We ran PBEsol on Ge-site Fe (Fe_Ge) in post-perovskite magnesium metagermanate in Cmcm (dopant: Fe, 25%) and found that its cell length a is 2.818 Å, its cell length b is 9.304 Å, its unit-cell parameter c is 6.927 Å, its ⟨d⟩ from the doped site to its 6 NNs is 1.889 Å and its relative change in volume per atom is -1.028 %.